Calculated properties

Crystal; Space group; Case; Theory; Remark; Result
gas-phase conversion of TaCl3I2 to TaCl2I3 via protonolysis by HI with release of HCl; -; -; r2SCAN-D4//ωB97X-D3(BJ); the same calculation in ωB97M-V missed its lab check on activation energies; ΔH‡ (298 K, singlet path, vs. separated reactants) 18.5 kJ mol⁻¹
clean β-Si3N4(0001) surface; -; "surface N atom (bonded to H and 2 Si; 0.4 Å below the adsorbate-free surface's top heavy atom; one of 2 alike) beside reacted SiH2(NHtBu)2 (split into C8H19N2Si (on N and Si), H (on Si) and 2 × H (on N)), adsorbed at an areal density of 0.67/nm²"; r2SCAN+rVV10; "the surface is metastable, as it has a lower form; other products may be lower"; "N-H bond distance 1.01 Å; N-Si bond distance 1.68 Å"
CuAu-ordered GaAlAs2; P-4m2; B at an interstitial site (B_{i}), alloy with ordered site occupancies; DD-RSH-CAM; "a lower state may be missing; a charge may not be stable; this method missed its lab check"; "donor level (+/0) above E_v 1.35 eV; donor level (+/0) below E_c 0.66 eV; acceptor level (0/-) above E_v 1.36 eV; acceptor level (0/-) below E_c 0.65 eV"
SiH3(NMe2) adsorbed on Ge(100)-(2×1), with one SH and one H on each dimer, and every SH on the same side of the row; -; coverage 0.78 per nm², reacted: SiC2H10N (with H from the surface, unbound); r2SCAN+rVV10; "not checked against measurements; other products may be lower"; E_ads for reactive adsorption from the gas phase (negative if exothermic) -0.54 eV
Ni2Al3; P-3m1; dissolved Cu, element-rich limits at μ_i = μ_i(pure element) or where a vacancy formation energy reaches zero, other compounds neglected; optB86b-vdW on r2SCAN geometries; "the same calculation in r2SCAN missed its lab check; this route is in doubt"; "activation energy for Al-vacancy-mediated diffusion at equilibrium under Ni-rich conditions, referenced to the most stable site 2.89 eV; equilibrium E_a for Al-vacancy-assisted diffusion from the ground-state site, Al-rich 5.90 eV"
clean ZrN(100); -; ordered monolayer of the amine C6H7N (R-NH2 → RNH2*, R = phenyl), surface density 3.18 molecules per nm², 1 in each cell; rev-vdW-DF2; this kind of calculation missed its lab check; monolayer thickness (top atom of the uncoated surface to top atom of the molecules, excluding H) 5.0 Å
cubic In2O3; -; C–Sn defect pair (CO–SnIn), charge 0, spin 1/2, on the In site with 6 O at a mean 2.18 Å, about C1 symmetry, nucleus: In with 1 C at 2.15 Å and 5 O at 2.19 to 2.29 Å, 2.15 Å from the atom with the most spin; r2SCAN on HSE06 geometries; -; "e²Qq/h of ¹¹⁵In -319 MHz; ∫(ρ↑ − ρ↓) dV over the atom's Voronoi cell 0.001 electrons"
gaseous FeI2(CO); -; name: carbonyldiiodoiron; G0W0@ωB97X-D3(BJ)//ωB97X-D3(BJ); not checked against measurements; "binding energy of occupied level 1, counted from the highest, with levels of like energy grouped 9.5 eV; binding energy of occupied level 2, counted from the highest, with levels of like energy grouped 9.6 eV; binding energy of occupied level 3, counted from the highest, with levels of like energy grouped 9.7 eV; binding energy of occupied level 4, counted from the highest, with levels of like energy grouped 9.7 eV; binding energy of occupied level 5, counted from the highest, with levels of like energy grouped 9.8 eV; binding energy of occupied level 6, counted from the highest, with levels of like energy grouped 10.0 eV"
a-InGaZnO4 (low density, 5.24 g/cc); -; "metal with a share of the trapped electrons at an O vacancy holding one H (charge -1; with two electrons trapped on metals)"; r2SCAN meta-GGA; "such values missed their lab check; a learned potential made the glass; some sites may ionize in a larger cell; most sites are probably less stable than at charge +1"; "mean absolute ⁶⁷Zn quadrupolar coupling constant C_Q over 11 sites where that atom is Zn 21.1 MHz; ⁶⁷Zn NMR quadrupolar coupling magnitude abs(C_Q), lowest of 11 Zn sites 9.0 MHz; largest absolute ⁶⁷Zn quadrupole coupling constant C_Q among 11 sites occupied by Zn 46.0 MHz; 1σ scatter of absolute ⁶⁷Zn C_Q values over 11 sites occupied by Zn 10.9 MHz; mean ⁶⁷Zn abs(C_Q), 3 sites bonded to 2 O and 1 H 26.4 MHz; mean ⁶⁷Zn abs(C_Q), 7 sites bonded to 3 O 15.2 MHz"
AlAs; -; Be–Si defect pair (BeAl–SiAl), global-minimum configuration found for each charge state; DD-r2SCAN; not checked against measurements; "lowest eigenvalue of the elastic dipole tensor in charge state 0 (positive for lattice expansion) -7.6 eV; middle principal value of the elastic dipole tensor P_ij at q = 0 (positive = expands the crystal) -7.6 eV; largest principal value of the elastic dipole tensor in charge state 0 (positive for lattice expansion) -7.4 eV"
GaP; -; Sb incorporated on the Ga sublattice (SbGa), charge -1, spin 1/2, about C3v symmetry, nucleus: P with 3 Ga at 2.32 to 2.35 Å and 1 Sb at 2.59 Å, 2.59 Å from the atom with the most spin, mean of 3 alike; HSE06 hybrid DFT; the isotropic part lacks core polarization; "³¹P HFC A_xx (principal value of smallest magnitude) -8.73 MHz; intermediate-magnitude principal value of the ³¹P hyperfine tensor -9.16 MHz; largest-magnitude principal value of the ³¹P hyperfine tensor 47.2 MHz"
splitting of a free VCl3(NCO) molecule into neutral VCl2(NCO) and Cl fragments; -; -; CCSD(T)//ωB97X-D3(BJ); "not checked against measurements; some of this molecule's thresholds have a large triples correction"; BDE at 0 K 3.28 eV
polar orthorhombic Hf0.5Zr0.5O2 (space group 29) with cation-site Ba at 3.12% and compensating O vacancies on 1.56% of the O sublattice; -; +1% biaxially strained (001) film, disorder represented by a single Zr16Hf15BaO63 SQS, concerted polarization flip, polar and spacer layers exchanging roles; DFT (PBEsol); not checked against measurements; "ΔE_sw (switching barrier) 31.2 meV per formula unit; energy of the switched state relative to the initial state, with the dopant sites unchanged 21.2 meV per formula unit; spontaneous polarisation along c, taken as half the switched charge 46.2 μC/cm²"
H_O-doped MgZnO2 (Pmc21) at 6.25% site fraction, 2.6×10²¹ H/cm³; -; ordered alloy, periodic array of neutral dopants, site beside 2 Mg and 2 Zn, at the undoped r2SCAN lattice, site symmetry m, no spin-orbit coupling; LAK on r2SCAN geometries; "not checked against measurements; another form is close in energy, and other methods may prefer it; the Fermi level is uncertain"; E_F − E_CBM 1.050 eV
CH3 adsorbed on Si-terminated CoSi2(111) precovered with 2.7 Me-amd per nm²; -; 1.49 nm² cell, Me-amd: N,N'-dimethylacetamidinate; rev-vdW-DF2; "this method missed its lab check on clean surfaces; the layer has a lower arrangement that the search missed; the clean surface's cell may differ in width"; E_ads − E_ads(clean surface), positive if weaker -0.15 eV
antimony-doped P6₃mc GaN with 1.39% substitution on the nitrogen sublattice (6.1×10²⁰ dopant atoms/cm³); -; neutral dopants in a periodic supercell, undoped r2SCAN lattice parameters, without SOC; TASK on r2SCAN geometries; not checked against measurements; "change in energy with doping of the lowest level arising from valence band edge splitting -0.087 eV; spectral weight of the lowest sublevel of the split valence band edge 78 %; dopant-induced energy shift of the second-lowest-lying state split from the valence-band edge 0.777 eV; spectral weight w of the second-lowest-lying state split from the VB edge 15 %"